1. NbV2Ir5 (Amm2, No. 38): DFT-PBEsol E_f -0.5 eV atom⁻¹